Computed values

## TiWSi4 (F222), Hf substituting for Ti, 1 in 6
DFT (PBEsol) results
lattice constant a: 4.668 angstrom
length of lattice vector b: 8.225 angstrom
unit cell dimension c: 8.552 angstrom
average nearest-neighbor distance at the 14-coordinate dopant site: 2.833 angstrom
relative change in volume per atom: 1.183 %

## HfTi<sub>3</sub>O<sub>8</sub> (Cm, No. 8), Nb<sub>Ti</sub> (11-fold site), Nb doping level: 16.7%
DFT (PBEsol) results
lattice constant a: 12.40 angstrom
length of lattice vector b: 3.842 angstrom
unit cell dimension c: 6.680 angstrom
average distance from the dopant site to its nearest neighbor: 1.807 angstrom
relative change in volume per atom: 1.768 %

## ZrReSi (P31m, No. 157)
r2SCAN meta-GGA results
lattice constant a: 6.976 angstrom
unit cell dimension c: 3.419 angstrom

## HfSc<sub>3</sub>N<sub>4</sub> (Pm-3m, No. 221), C<sub>N</sub> (next to 2 Hf and 4 Sc), substituted fraction x = 1/16
DFT (PBE) results
lattice constant a: 4.523 angstrom
average nearest-neighbor distance at the 6-coordinate dopant site: 2.256 angstrom
relative change in volume per atom: 0.688 %